Computed values

non-crystalline SiO₂ with 4.1 surface OH groups per square nanometer, reaction O-H* + HfCl4 → O-HfCl3* + HCl at a full inhibitor layer of butyl(dimethylamino)dimethylsilane (bound by SiMe2(nBu)(NMe2) + H* → SiC6H15* + C2H7N; 2.1 per nm²), less one molecule per cell,, surface cell area 1.45 nm², p = 10 Pa by transition-state theory on r²SCAN+rVV10 (remark: not checked against measurements; one patch of a glass that a learned potential made; the slab has a lower form; with estimated vibrations) -> log10(net TOF / s⁻¹) at 150 °C, without competing reactions 3.7, log10(net TOF / s⁻¹) at 250 °C, without competing reactions 3.0, log10(net TOF / s⁻¹) at 350 °C, without competing reactions 2.4